According to rVV10, La$_3$Te$_4$ in R$\bar{3}$m (on the lattice of La3Se4) has a N(E) within ~0.2 eV of E$_F$ of 0.357 states/eV per atom, a shear modulus (VRH average) of 19.30 GPa, an E$_{Hill}$ of 53.48 GPa, an elastic stiffness coefficient c$_{11}$ of 103.2 GPa, an elastic stiffness coefficient c$_{12}$ of 52.41 GPa and an elastic stiffness coefficient c$_{13}$ of 74.11 GPa.
According to r²SCAN, SiO2 in P6222 (+1.6% uniaxial strain along [0001]) has an elastic strain energy of 1.131 meV atom⁻¹ and a σ (uniaxial, tension positive) of 1.754 GPa.
At the HSE level, Hg$_4$Zn$_3$Te$_7$ in R3m (R3m order with 14% unlike pairs) shows a calculated E$_{gap}$ of 0.4 eV.
According to HSE, beta-Be$_3$N$_2$ has an average electron effective mass of 0.34 m_0.
At the EAM (force field) level, B2 PdCu in Pm-3m shows an elastic stiffness coefficient c$_{11}$ of 126.6 GPa, an elastic stiffness coefficient c$_{12}$ of 146.1 GPa and an elastic stiffness coefficient c$_{44}$ of 80.21 GPa.
At the r2SCAN+SOC level, LaPdCuLi in R3m shows an atomic volume of 20 Å³/atom.
According to rev-vdW-DF2, As$_2$S$_2$Se in R3m (-1% biaxial strain in the (0001) plane) has an average electron effective mass of 0.19 m_0.
According to PET-MAD-S 1.6 (machine-learned potential), CsTaCl$_6$ in R$\bar{3}$ has an elastic stiffness coefficient c$_{11}$ of 17.21 GPa, an elastic stiffness coefficient c$_{12}$ of 8.52 GPa, an elastic stiffness coefficient c$_{13}$ of 4.06 GPa, an elastic stiffness coefficient c$_{33}$ of 20.50 GPa and an elastic stiffness coefficient c$_{44}$ of 1.49 GPa.
According to rVV10, C6H12AgN2O8 in P-1 (external pressure of 4 GPa) has a calculated E$_{gap}$ of 0.0 eV.
According to r²SCAN, Na2PtS2 in Immm (+1.6% uniaxial strain along [010]) has a directionally averaged hole effective mass (harmonic mean) of 1.146 m_0, an elastic strain energy of 1.124 meV atom⁻¹ and a σ (uniaxial, tension positive) of 1.204 GPa.
According to GGA-PBEsol, LaNiSi in I41md (on the lattice of SmNiSi) has an average nearest-neighbor distance ⟨d$_{NN}$⟩ of 2.528 Å and a mean bond length between the La site and its 12 nearest neighbours of 3.064 Å.
According to r²SCAN, Hf$_3$Ta$_2$Co$_2$ in C2/m (remark: doubtful: it includes the strain energy of another functional's geometry) has a formation energy of -0.1 eV atom⁻¹.
According to rSCAN, CsRbCdFeH6 in P3m1 (on the lattice of CsRbMgFeH6) (remark: doubtful) has a directionally averaged hole effective mass (harmonic mean) of 6.410 m_0.
According to PET-OMat-S (machine-learned potential), Nb$_7$Cu in I4/mmm has an atomic volume of 18 Å³/atom.
At the PET-OMat-S (machine-learned potential) level, Co$_2$Ge$_3$ in C2/c (remark: without LO-TO splitting) shows a highest optical phonon frequency at Γ of 310 cm^-1.
At the r²SCAN level, MoSn$_3$S$_6$Se$_2$ in C2/m (at 2 GPa) shows a N(E) within ~0.4 eV of E$_F$ of 0.459 states/eV per atom.